First-principles data

Within GFN1-xTB (tight binding), GeSi5N8 (R-3m) (+1.5% biaxial strain in the (0001) plane, other dimensions held) is found to have an energy relative to the unstrained cell of 7.375 meV/atom and a mean in-plane stress, positive in tension of 8.237 GPa.
Within r2SCAN, In3AlN4 (Pc, monoclinic) (biaxial ε∥ = -1%, (001) plane) is found to have an energy relative to the unstrained cell of 2.615 meV/atom and a mean in-plane stress, positive in tension of -2.792 GPa.
Within PBEsol, Sc2InGaO6 (P-3m1, trigonal) (+2% biaxial strain parallel to (0001), zero out-of-plane strain) is found to have an energy relative to the unstrained cell of 12.53 meV/atom and a mean in-plane stress, positive in tension of 8.262 GPa.
Within PET-MAD-S 1.6 (machine-learned potential), HgSnN2 (R3m, rhombohedral) (+1.2% uniaxial deformation along [11-20]) is found to have an energy relative to the unstrained cell of 0.628 meV/atom and a uniaxial stress, positive in tension of 0.964 GPa.
zinc-blende indium(III) phosphide (shear strain of +3.6% between the [110] and [001] directions) was studied in PBEsol, where its energy relative to the unstrained cell equals 4.486 meV/atom and its shear stress equals 1.577 GPa.
Within r2SCAN, Ta5NbN6 (Cm, monoclinic) (+1% uniaxial deformation along [100]) is found to have an energy relative to the unstrained cell of 1.580 meV/atom and a uniaxial stress, positive in tension of 4.427 GPa.
Within r2SCAN, hexagonal tungsten disilicide (-4.5% biaxial strain parallel to (0001), zero out-of-plane strain) is found to have an energy relative to the unstrained cell of 111.6 meV/atom and a mean in-plane stress, positive in tension of -33.86 GPa.
Hg2STe (P3m1, trigonal) (+1% uniaxial deformation along [0001]) was studied in Stillinger-Weber (force field), where its energy relative to the unstrained cell equals 0.496 meV/atom and its uniaxial stress, positive in tension equals 0.548 GPa.
Within MACE-MPA-0 (machine-learned potential), iron triantimonide (Im-3, cubic) (shear strain of +4.5% between the [110] and [001] directions) is found to have an energy relative to the unstrained cell of 5.790 meV/atom and a shear stress of 1.710 GPa.
A 2D sheet of germanium monotelluride (in-plane strain: +1%, biaxial) was studied in r2SCAN, where its energy relative to the unstrained cell equals 1.240 meV/atom and its mean in-plane stress, positive in tension equals 0.440 N/m.
Within PBEsol, Fe2Si3 (P-4c2) (+1.5% uniaxial strain along [100]) is found to have an energy relative to the unstrained cell of 1.212 meV/atom and a uniaxial stress, positive in tension of 2.242 GPa.
Within MACE-MPA-0 (machine-learned potential), indium monosulfide (Pnnm, orthorhombic) (biaxial ε∥ = +3.6%, (100) plane) (remark: doubtful: it relaxed to a cell whose proportions differ from the given one's by over 8%) is found to have an energy relative to the unstrained cell of 13.55 meV/atom and a mean in-plane stress, positive in tension of 2.567 GPa.
chalcopyrite CuInSe2 (I-42d) (+2.4% biaxial strain in the (100) plane, other dimensions held) was studied in PET-OMat-S (machine-learned potential), where its energy relative to the unstrained cell equals 9.909 meV/atom and its mean in-plane stress, positive in tension equals 2.471 GPa.
8H-SiC (P63mc) (+3% biaxial strain in the (0001) plane) was studied in BLYP, where its energy relative to the unstrained cell equals 29.96 meV/atom and its mean in-plane stress, positive in tension equals 14.19 GPa.
Within MACE-MPA-0 (machine-learned potential), Eu2OTe (R-3m) (+0.8% uniaxial strain along [11-20]) is found to have an energy relative to the unstrained cell of 0.158 meV/atom and a uniaxial stress, positive in tension of 0.255 GPa.
Within PBE+D3(BJ), γ-gallium(II) selenide (R3m, rhombohedral) (biaxial ε∥ = +3%, (0001) plane) is found to have an energy relative to the unstrained cell of 13.38 meV/atom and a mean in-plane stress, positive in tension of 2.893 GPa.
Within PBEsol, Si5C4Ge (Cm, monoclinic) (+2.4% biaxial strain parallel to (001), zero out-of-plane strain) (remark: doubtful) is found to have an energy relative to the unstrained cell of 15.31 meV/atom.
Within PBE, Ba2HgFeS4 (P4/mmm, tetragonal) (biaxial ε∥ = +1%, (110) plane) (remark: doubtful: it includes the strain energy of another functional's geometry) is found to have an energy relative to the unstrained cell of -6.107 meV/atom.
Within PBEsol, rhombohedral antimony (biaxial ε∥ = +1%, (0001) plane) is found to have an energy relative to the unstrained cell of 1.887 meV/atom and a mean in-plane stress, positive in tension of 1.001 GPa.
Within PBEsol, TaNb2P3 (Cm, monoclinic) (-3% uniaxial deformation along [010]) is found to have an energy relative to the unstrained cell of 12.52 meV/atom and a uniaxial stress, positive in tension of -8.265 GPa.
SnGe2SiO8 (C2/m) (-1% biaxial strain in the (001) plane) was studied in MACE-MPA-0 (machine-learned potential), where its energy relative to the unstrained cell equals 2.410 meV/atom and its mean in-plane stress, positive in tension equals -3.923 GPa.
Al8C4S3O (R3m, rhombohedral) (+1.5% biaxial strain parallel to (0001), zero out-of-plane strain) was studied in PBEsol, where its energy relative to the unstrained cell equals 6.064 meV/atom and its mean in-plane stress, positive in tension equals 4.431 GPa.
Si5C3 (Pm) (+2% uniaxial strain along [100], other dimensions held) was studied in PET-MAD-S 1.6 (machine-learned potential), where its energy relative to the unstrained cell equals 4.830 meV/atom and its uniaxial stress, positive in tension equals 6.189 GPa.
Within CHGNet 0.3.0+D3(BJ) (machine-learned potential), cubic perovskite potassium nickel trifluoride (biaxial ε∥ = +0.8%, (001) plane) is found to have an energy relative to the unstrained cell of 0.582 meV/atom and a mean in-plane stress, positive in tension of 0.760 GPa.